Simulation summary

[r2SCAN + SOC] trigonal RbPbCrCl₆ (No. 149): Cr orbital magnetic moment (spin quantization axis along [0 0.07 1]) = -0.019 μ_B
[r2SCAN + SOC] CaLaCo4Si2 (P-6m2): orbital moment per La atom (M ∥ c) = 0.006 μ_B, orbital moment per Si atom (M ∥ c) = 0.002 μ_B, orbital magnetic moment of lanthanum with spins along the a axis = -0.012 μ_B, orbital magnetic moment of silicon with spins along the a axis = 0.000 μ_B
[r2SCAN + SOC] monoclinic Ti₆VNi₅ (No. 10): V orbital magnetic moment (spin quantization axis along [1 0 −0.06]) = -0.015 μ_B
[r2SCAN + SOC] Gd(NO3)3·6H2O (P-1): Gd orbital magnetic moment (spin quantization axis along [0.18 −0.04 1]) = 0.014 μ_B, Gd orbital magnetic moment (spin quantization axis along [1 −0.43 0.05]) = 0.014 μ_B
[r2SCAN + SOC] MgCo2Ga (P4/mmm): orbital magnetic moment of cobalt with spins along the b axis = 0.059 μ_B
[r2SCAN + SOC] Nb5W4Mn (P4/mmm): orbital magnetic moment of manganese with spins along the a axis = 0.020 μ_B
[r2SCAN + SOC] AgMnTe3 (R-3): orbital moment per Ag atom (M ∥ c) = 0.005 μ_B, orbital moment per Te atom (M ∥ c) = 0.032 μ_B, orbital magnetic moment of tellurium with spins along the a axis = 0.028 μ_B
[r2SCAN + SOC] tetragonal Pd₄PtAu (No. 123): orbital moment per Pt atom (M ∥ c) = 0.124 μ_B, m_orb(Pt) for M ∥ [110] = 0.188 μ_B, m_orb(Au) for M ∥ [110] = 0.006 μ_B
[r2SCAN + SOC] MnAu6Ge (I4/mmm): orbital moment per Mn atom (M ∥ c) = 0.013 μ_B, orbital magnetic moment of manganese with spins along the a axis = 0.000 μ_B
[r2SCAN + SOC] tetragonal LaFe₂Si₂ (No. 139): m_orb(Fe) for M ∥ [1 1̄ 0] = 0.068 μ_B, m_orb(Fe) for M ∥ [110] = 0.059 μ_B
[r2SCAN + SOC] Ca5MnO6 (C2/m): orbital magnetic moment of manganese with spins along the b axis = 0.003 μ_B, Mn orbital magnetic moment (spin quantization axis along [1 0 0.01]) = 0.003 μ_B
[r2SCAN + SOC] hexagonal Ti₃Fe₂Sn₃ (No. 189): orbital moment per Fe atom (M ∥ c) = 0.044 μ_B, orbital magnetic moment of iron with spins along the a axis = 0.046 μ_B
[r2SCAN + SOC] monoclinic Rb₂TcI₄Br₂ (No. 12): m_orb(Tc) for M ∥ [3 0 1̄] = 0.108 μ_B, m_orb(Br) for M ∥ [3 0 1̄] = 0.008 μ_B, orbital magnetic moment of technetium with spins along the b axis = 0.062 μ_B
[r2SCAN + SOC] tetragonal MnCu₅Sn₂ (No. 123): orbital moment per Mn atom (M ∥ c) = 0.021 μ_B, orbital magnetic moment of manganese with spins along the a axis = 0.012 μ_B
[r2SCAN + SOC] orthorhombic CrMnFe₂ (No. 71): orbital moment per Cr atom (M ∥ c) = -0.013 μ_B, orbital moment per Mn atom (M ∥ c) = 0.006 μ_B, orbital moment per Fe atom (M ∥ c) = 0.052 μ_B, orbital magnetic moment of chromium with spins along the a axis = -0.014 μ_B, orbital magnetic moment of manganese with spins along the a axis = 0.011 μ_B, orbital magnetic moment of iron with spins along the a axis = 0.046 μ_B
[r2SCAN + SOC] orthorhombic MnPd₁₄Pt (No. 38): orbital magnetic moment of manganese with spins along the a axis = 0.019 μ_B, orbital magnetic moment of platinum with spins along the a axis = 0.132 μ_B, orbital moment per Mn atom (M ∥ c) = 0.019 μ_B, orbital moment per Pt atom (M ∥ c) = 0.140 μ_B